First-principles data

crystal, case, functional, remark, isotropic hyperfine constant a(²⁹Si) [MHz], anisotropic ²⁹Si hyperfine constant b (A∥ = a + 2b) [MHz]
elemental silicon, "substitutional Co dopant (Co_Si), charge -1, spin 1, about Cs symmetry, nucleus: Si with 1 Co at 2.31 Å and 3 Si at 2.34 to 2.35 Å, 2.31 Å from the atom with the most spin", HSE06, the isotropic part lacks core polarization, -11.5, -2.33